First-principles data

- Mg$_3$Zn$_3$S$_2$Te$_4$ [Cm, #8], neutral V$_{\mathrm{S}}$ center (next to 1 Mg and 3 Zn), 36-atom host supercell, chemical potentials taken from the elemental phases: DFT (LDA) (remark: doubtful: it includes the strain energy of another functional's geometry) formation energy 3.8 eV
- intermetallic MgSc$_4$PtCu$_2$ [R$\bar{3}$m, #166], neutral V$_{\mathrm{Cu}}$ center, 32-atom host supercell, chemical potentials taken from the elemental phases: rev-vdW-DF2 (remark: doubtful: it includes the strain energy of another functional's geometry) formation energy 1.4 eV
- intermetallic Ti$_2$AlSn [P4/mmm, #123], neutral Xe$_{\mathrm{i}}$ center, 32-atom host supercell, chemical potentials taken from the elemental phases: r²SCAN+rVV10 formation energy 9.2 eV
- Hf$_4$Zr$_4$C$_7$N [Cm, #8], neutral V$_{\mathrm{Hf}}$ center (site 3 of 4), 48-atom host supercell, chemical potentials taken from the elemental phases: DFT-PBEsol formation energy 9.9 eV
- LaYAsSb [R3m, #160], neutral Sb$_{\mathrm{As}}$ center, 28-atom host supercell, chemical potentials taken from the elemental phases: DFT-PBEsol formation energy 0.7 eV
- In$_2$PBi [I$\bar{4}$2d, #122], neutral V$_{\mathrm{P}}$ center, 32-atom host supercell, chemical potentials taken from the elemental phases: DFT-PBEsol (remark: doubtful) formation energy 1.8 eV
- NbW$_4$S$_8$Se$_2$ [Cm, #8], neutral V$_{\mathrm{S}}$ center (site 1 of 8), 30-atom host supercell, chemical potentials taken from the elemental phases: rVV10 formation energy 3.2 eV
- intermetallic ScIrCoIn [F$\bar{4}$3m, #216], neutral In$_{\mathrm{Sc}}$ center, 32-atom host supercell, chemical potentials taken from the elemental phases: DFT-HSE06 (remark: doubtful: it includes the strain energy of another functional's geometry) formation energy 2.2 eV
- Zr8Ge2C3N3 [P-3m1], neutral Zr vacancy (next to 6 N), 48-atom cell, from the pure elements: PET-OMAD-S (machine-learned potential) formation energy 4.0 eV
- TaMoS3Se [P-3m1], neutral Ta-on-Mo antisite, 36-atom cell, from the pure elements: DFT-r2SCAN (remark: doubtful: it includes the strain energy of another functional's geometry) formation energy -0.8 eV
- hafnium carbide (Hf$_6$C$_5$) [R$\bar{3}$m, #166], neutral V$_{\mathrm{Hf}}$ center (site 3 of 3), 33-atom host supercell, C-rich regime: TM (remark: doubtful: it includes the strain energy of another functional's geometry) formation energy 4.2 eV
- cesium lanthanum telluride (CsLaTe$_2$) [P6$_3$/mmc, #194], neutral Te$_{\mathrm{i}}$ center, 32-atom host supercell, chemical potentials taken from the elemental phases: DFT-PBEsol formation energy 1.0 eV
- InGa2AlSb4 [I-42m], neutral In-on-Al antisite, 32-atom cell, from the pure elements: MACE-MPA-0 (machine-learned potential) formation energy 0.2 eV
- intermetallic Nb$_4$NiGa [P4/mcc, #124], neutral V$_{\mathrm{Nb}}$ center, 24-atom host supercell, chemical potentials taken from the elemental phases: r²SCAN+rVV10 formation energy 3.6 eV
- Pb4Sn3S4Se3 [Cm], neutral Se vacancy (site 2 of 3), 42-atom cell, from the pure elements: DFT (LDA) (remark: doubtful: it includes the strain energy of another functional's geometry) formation energy 2.5 eV
- barium silver bismuth antimonide (Ba$_2$Ag$_4$Bi$_3$Sb) [P$\bar{4}$m2, #115], neutral V$_{\mathrm{Ba}}$ center, 30-atom host supercell, chemical potentials taken from the elemental phases: DFT-PBEsol formation energy 3.7 eV
- calcium zinc germanide (CaZnGe) [P6$_3$/mmc, #194], neutral V$_{\mathrm{Ca}}$ center, 24-atom host supercell, chemical potentials taken from the elemental phases: DFT-HSE06 (remark: doubtful: it includes the strain energy of another functional's geometry) formation energy 3.5 eV
- zirconium iridium platinum silicide (Zr$_2$IrPtSi$_2$) [Pmn2$_1$, #31], neutral Zr$_{\mathrm{Ir}}$ center, 24-atom host supercell, chemical potentials taken from the elemental phases: rev-vdW-DF2 (remark: doubtful: it includes the strain energy of another functional's geometry) formation energy 2.2 eV
- cadmium zinc telluride (Cd$_2$Zn$_5$Te$_7$) [R3m, #160], neutral V$_{\mathrm{Cd}}$ center (site 1 of 2), 42-atom host supercell, chemical potentials taken from the elemental phases: DFT-r2SCAN formation energy 2.4 eV
- sodium titanium fluoride (Na$_2$TiF$_6$) [P$\bar{3}$1m, #162], neutral V$_{\mathrm{Na}}$ center, 27-atom host supercell, chemical potentials taken from the elemental phases: optB86b-vdW (remark: doubtful: it includes the strain energy of another functional's geometry) formation energy 6.7 eV
- CdZn3S4 [R3m], neutral Zn vacancy (site 1 of 3), 32-atom cell, from the pure elements: PET-OMAD-S (machine-learned potential) formation energy 4.0 eV
- Ca4GaSb [P4/mmm], neutral Ca vacancy, 24-atom cell, from the pure elements: DFT (LDA) formation energy 1.8 eV
- ruthenium iridium oxide (RuIrO$_4$) [Cmmm, #65], neutral Ru$_{\mathrm{Ir}}$ center, 24-atom host supercell, chemical potentials taken from the elemental phases: MACE-MPA-0 (machine-learned potential) formation energy -0.7 eV
- barium titanium oxide (Ba$_2$Ti$_2$O$_5$) [P4/mmm, #123], neutral Ba$_{\mathrm{Ti}}$ center, 36-atom host supercell, chemical potentials taken from the elemental phases: DFT-HSE06 (remark: doubtful: it includes the strain energy of another functional's geometry) formation energy 2.1 eV
- Cs2CoS2F [P-3m1], neutral F interstitial, 24-atom cell, from the pure elements: BEEF-vdW (remark: doubtful: it includes the strain energy of another functional's geometry) formation energy -2.1 eV
- Zr2Co3Si5 [C2/c], neutral Co-on-Si antisite (site 2 of 3), 40-atom cell, from the pure elements: DFT-PBEsol formation energy 1.0 eV
- CdHg$_5$Se$_2$Te$_4$ [Cm, #8], neutral V$_{\mathrm{Te}}$ center (site 1 of 4), 36-atom host supercell, chemical potentials taken from the elemental phases: DFT-HSE06 (remark: doubtful: it includes the strain energy of another functional's geometry) formation energy 1.3 eV
- intermetallic MgSc$_2$Al$_9$ [P4/mmm, #123], neutral Al$_{\mathrm{Mg}}$ center, 48-atom host supercell, chemical potentials taken from the elemental phases: DFT-r2SCAN formation energy 0.3 eV
- In5Al3N8 [Pm], neutral In vacancy (site 1 of 4), 32-atom cell, from the pure elements: DFT-HSE06 formation energy 6.1 eV
- intermetallic Nb$_7$Ru [I4/mmm, #139], neutral V$_{\mathrm{Nb}}$ center (site 3 of 3), 32-atom host supercell, Nb-rich regime: r²SCAN+D3(BJ)+SOC (remark: doubtful: it includes the strain energy of another functional's geometry) formation energy 3.8 eV
- RhSn4 [C2/m], neutral Rh vacancy, 30-atom cell, Rh-rich: DFT-PBEsol formation energy 1.9 eV
- tantalum selenide (Ta$_2$Se), neutral V$_{\mathrm{Ta}}$ center (14-fold site) in a sheet, 54-atom host supercell, Se-rich regime: DFT-PBEsol (remark: doubtful) formation energy 2.5 eV